Calculations on CuFe5Ti6 (Immm) with r2SCAN yield a spontaneous magnetization of 0.11 T and a spin polarization P at the Fermi energy of -24 %.
Calculations on GaRhRuSn (F-43m) with r2SCAN yield an unscreened Drude plasma energy of 4.34 eV, an energy of the lowest plasmon mode of 18.13 eV, a solar absorptance of an opaque sample of 46 %, a visible transmittance T_vis at a film thickness of 10 nm of 21 % and an absorptive part ε_2 of the interband dielectric function averaged from 800 to 2500 nm of 26.
With r2SCAN, we obtain for F8In3Pa (Pm-3m) an electric field gradient V_zz at In of 2.10 ×10²¹ V/m², a (V_xx − V_yy)/V_zz at the In site of 0.00, an abs(C_Q) for In of 39.2 MHz, a highest In NQR frequency of 6.54 MHz, an electric field gradient V_zz at Pa of 0.00 ×10²¹ V/m² and an electric field gradient V_zz at F of 4.31 ×10²¹ V/m².
With r2SCAN, we obtain for Ag2GdO4Y (P-3m1) an electron DOS effective mass of 0.69 m0, an effective DOS N_c (T = 300 K) of 1.4e+19 per cm³, a CB1–CB2 separation within the CBM spin channel of 0.55 eV, an effective mass of holes of 3.2 m0, a m_h* (DOS) of 14 m0 and a 300 K effective density of valence-band states N_V of 1.3e+21 per cm³.
Calculations on NiRh2S2 (Ibam) with HSE06 yield a calculated electronic band gap of 0.00 eV.
With r2SCAN+rVV10, we obtain for CdCu2GeSeTe3 (Cm) a Cu 3d electron count per atom (filled states) of 9.8, a VBM-referenced center of mass of the occupied Cu 3d partial DOS of -2.37 eV, a Cd 4d electron count per atom (filled states) of 10, a VBM-referenced center of mass of the occupied Cd 4d partial DOS of -9.14 eV, a Ge 4s electron count per atom (filled states) of 1.5 and a VBM-referenced center of mass of the occupied Ge 4s partial DOS of -9.74 eV.
Calculations on C16H10BrNO3 (P-1) with r2SCAN+rVV10 yield a C 2p electron count per atom (filled states) of 2.6, a VBM-referenced center of mass of the occupied C 2p partial DOS of -5.18 eV, a H 1s electron count per atom (filled states) of 0.7, a VBM-referenced center of mass of the occupied H 1s partial DOS of -6.24 eV, an O 2p electron count per atom (filled states) of 4.4 and a VBM-referenced center of mass of the occupied O 2p partial DOS of -4.04 eV.
With r2SCAN, we obtain for Fe8La3Mg (R3m) an electric field gradient V_zz at Mg of -0.03 ×10²¹ V/m².
Calculations on CoPTi (Pnma) with r2SCAN yield a real part ε_1 of the complex permittivity for 633 nm light of 1.6 and an ε″(633 nm) of 26.
With HSE06, we obtain for AgCl6K3Tl2 (C2/m) a calculated electronic band gap of 4.67 eV.
With r2SCAN, we obtain for Au2Mg4Pd (R-3m) an E_form of -0.61 eV/atom.
Calculations on Li2Al2Si3O10·2H2O (Fdd2) with r2SCAN yield a hole effective mass along the c axis of 1.8 m0.
With r2SCAN, we obtain for AlHf2Pt9 (P4/mmm) a first-neighbor distance r(Pt–Al) of 2.76 Å, a first-neighbor distance r(Pt–Pt) of 2.76 Å and a first-neighbor distance r(Hf–Pt) of 2.80 Å.
With r2SCAN+rVV10, we obtain for La3STe2 (P-3m1) a La 5d electron count per atom (filled states) of 2.2, a La 4f electron count per atom (filled states) of 0.2, a normalized first moment of the occupied La 4f projected density of states about E_F of -2.09 eV, a Te 5s electron count per atom (filled states) of 1.6, a normalized first moment of the occupied Te 5s projected density of states about E_F of -12.18 eV and a Te 5p electron count per atom (filled states) of 4.4.
Calculations on Ca3Ga4Rh2 (C2/m) with r2SCAN yield a N(E_F) of 0.48 per eV per atom.
Calculations on Ag3NiSc4 (P4/mmm) with r2SCAN yield a scandium 3d density of states at the Fermi energy per eV per scandium atom of 0.85, a nickel 3d density of states at the Fermi energy per eV per nickel atom of 0.49 and a silver 4d density of states at the Fermi energy per eV per silver atom of 0.070.
With r2SCAN+rVV10, we obtain for C30H26N4S4 (P-1) a valence-band separation E_v1 − E_v2 of 0.05 eV.
Calculations on ClO2U (Cmcm) with r2SCAN+rVV10 yield a hole effective mass along the c axis of 35 m0.
Calculations on O4PdSr2 (Pbam) with r2SCAN yield a hydrostatic pressure coefficient of the energy gap of 7.2 meV/GPa, a calculated bandgap volume deformation potential α_V of -0.75 eV, a calculated V(∂E_g^dir/∂V) of -1.32 eV and a K of 105 GPa.
With r2SCAN, we obtain for Al3Th (P63/mmc) a plasma energy ħω_p of 4.58 eV, a Fermi-surface rms average of v_F of 5.58 ×10⁵ m/s, a λ × ρ_0 of 14.0 ×10⁻¹⁶ Ω m², a lowest free-carrier plasma energy of 4.24 eV, a max. plasma freq. of 5.19 eV and an electrical resistivity times electron mean free path (ρ·λ) for transport along the best axis of 11.6 ×10⁻¹⁶ Ω m².
With r2SCAN, we obtain for Au2InSr (R-3m) a real part ε_1 of the complex permittivity for 633 nm light of -9.3 and an ε″(633 nm) of 7.0.
With r2SCAN, we obtain for CrSe6U2 (P21/c) an avg. Bader charge (Cr) of 1.21 e, an avg. Bader charge (U) of 1.99 e and an avg. Bader charge (Se) of -0.87 e.
With r2SCAN, we obtain for InNa5O4 (Pbca) a ⟨V_Bader⟩(Na) of 9.3 Å³, a ⟨V_Bader⟩(In) of 17.4 Å³ and a ⟨V_Bader⟩(O) of 21.7 Å³.
Calculations on CuAsSe (P-3m1) with r2SCAN yield a CIE L* of 64, a CIELAB a* of 4, a CIE 1976 b* coordinate of 2 and a C* value in CIELAB color space of 5.